Computed values

Task: estimate the PBE result for intermetallic RuCuCo (Imm2).
Answer: theoretical E_gap 0.0 eV

Q: What does PBE give for La₂Y₂N₃F₃ (Pm) (+1.6% axial strain in the [001] direction)?
A: The unit cell dimension a is 6.440 Å, the b-axis lattice constant is 3.719 Å, the length of lattice vector c is 7.259 Å, the D_calc is 5.308 g cm⁻³, the average distance from each atom to its closest neighbor is 2.336 Å and the shortest center-to-vertex distance in the F coordination polyhedron is 2.303 Å.

Q: What does PBE give for Co3NiSi8 (R-3m) (+1% biaxial strain in the (10-10) plane)?
A: The unit cell dimension a is 3.778 Å, the length of lattice vector c is 37.63 Å, the D_calc is 4.882 g cm⁻³, the average distance from each atom to its closest neighbor is 2.311 Å, the shortest center-to-vertex distance in the Co coordination polyhedron is 2.294 Å and the longest Co–neighbour distance in the first coordination sphere is 2.353 Å.

Q: What does LDA give for a two-dimensional structure of ordered HfTe₁.₅Se₀.₅ (remark: doubtful: it includes the strain energy of another functional's geometry)?
A: The formation enthalpy is -0.8 eV per atom.

Task: estimate the CHGNet 0.3.0 (machine-learned potential) result for CeOS (F4̄3m) (remark: without LO-TO splitting).
Answer: highest Γ-point phonon frequency 273 cm⁻¹

Task: estimate the PBE+D3(BJ) result for ordered Mo₀.₇₅W₀.₂₅S₂ (Imm2) (under biaxial strain of +1% in the (010) plane).
Answer: hole conductivity effective mass (directional harmonic mean) 0.657 m_0, total energy per atom referenced to zero strain 2.834 meV/atom and average in-plane stress (tensile positive) 2.775 GPa

Q: What does LDA give for h-BN (P6₃/mmc) (-0.8% axial strain in the [11̄00] direction)?
A: The total energy per atom referenced to zero strain is 1.515 meV/atom and the tension-positive uniaxial stress is -6.939 GPa.

Q: What does r2SCAN give for Ti₈CN₇ (Cmmm) (+3% biaxial strain in (001), no Poisson relaxation)?
A: The theoretical E_gap is 0.0 eV.

Task: estimate the PBEsol result for geikielite (MgTiO₃) (R3̄).
Answer: total (electronic + ionic) dielectric constant 19
Experimentally, it has a static permittivity of 16 (microwave circulator material).

Q: What does r2SCAN give for ordered ZnS₀.₂Te₀.₈ (R3m)?
A: The formation enthalpy is -0.6 eV per atom.

Task: estimate the LDA result for intermetallic Ti₅Nb₃ (Pm).
Answer: unit cell dimension a 5.197 Å, b-axis lattice constant 2.712 Å, length of lattice vector c 9.370 Å, D_calc 6.514 g cm⁻³, average distance from each atom to its closest neighbor 2.695 Å and conventional unit-cell parameter β 90.48 °

Task: estimate the PET-MAD-S 1.6 (machine-learned potential) result for CsCl-type PdIn (at p = 10 GPa).
Answer: V/N 16 Å³ per atom